Crystal  System  Theory  Remark  Result
non-crystalline In–Ga–Zn oxide with [In]:[Ga]:[Zn] = 1:2:1  O atom (bonded to 1 In, 2 Ga and 1 Zn; 3.29 Å from the defect) at an O vacancy holding one H (charge +1; as H on metal; the missing O was bonded to 2 In, 1 Ga and 1 Zn; nearest metals Zn at 2.0 Å, In at 2.2 Å, In at 2.3 Å, Ga at 2.5 Å and In at 3.3 Å)  LAK on r²SCAN geometries  such values missed their lab check; a learned potential made the glass  NQCC C_Q for ¹⁷O -2.18 MHz
atomic I adsorbed on Al-terminated D023-ZrAl3(110)  -  detailed balance with unit sticking on rev-vdW-DF2  this method missed its lab check on binding energies  log10 of the desorption rate constant in s⁻¹ at 200 °C -18.7; log10 of the desorption rate constant in s⁻¹ at 300 °C -13.0; log10 of the desorption rate constant in s⁻¹ at 400 °C -9.0